Computed values

Compound; System; Theory; Remark; Minimum energy thermochemically required for the reaction at 0 K [eV]
the gas-phase dissociative electron attachment e⁻ + Ir(MeCp)(chd) → Ir(MeCp)⁻ + chd; chd: 1,3-cyclohexadiene; ωB97M-V//ωB97X-D3(BJ); not checked against measurements; 3.75
the gas-phase ion-pair formation e⁻ + SiH(OEt) → SiH⁻ + OEt⁺ (rearranged) + e⁻; -; CCSD(T)//ωB97X-D3(BJ); not checked against measurements; 9.75
gas-phase DEA reaction AsClBr + e⁻ → AsBr + Cl⁻; -; PBE0-D3(BJ)//ωB97X-D3(BJ); not checked against measurements; -0.34
gas-phase ion-pair formation e⁻ + iPr-fmd → (CH3)2CHNCNCH(CH3)2⁺ + H⁻ + e⁻; parent molecule: the neutral radical of the N,N'-diisopropylformamidinato ligand; ωB97M-V//ωB97X-D3(BJ); not checked against measurements; 9.01